Calculated properties

At the r2SCAN level, ordered Ga0.5Al0.5BSb2 (Pmm2, No. 25) (+3% biaxial (001) strain at constant perpendicular cell length) shows an average distance from each atom to its closest neighbor of 2.473 Å, a shortest Sb–neighbor distance in the first coordination shell of 2.413 Å and a longest center-to-vertex distance in the Sb coordination polyhedron of 2.651 Å.
At the r2SCAN level, MgTaAu2 (I4/mmm, No. 139) (cell parameters taken from MgTaIr2) shows an average distance from each atom to its closest neighbor of 2.728 Å and an average Au-site bond length (12 nearest neighbors) of 2.812 Å.
According to r2SCAN, TiAu2 (I4/mmm, No. 139) (+2.4% strain along [100], no Poisson relaxation) has an average distance from each atom to its closest neighbor of 2.830 Å, a shortest Au–neighbor distance in the first coordination shell of 2.828 Å and a longest center-to-vertex distance in the Au coordination polyhedron of 2.879 Å.
According to HSE06, B5N2P2As (I-4m2, No. 119) (-3% strain along [001], no Poisson relaxation) has an average distance from each atom to its closest neighbor of 1.776 Å, a shortest As–neighbor distance in the first coordination shell of 1.953 Å and a longest center-to-vertex distance in the As coordination polyhedron of 1.953 Å.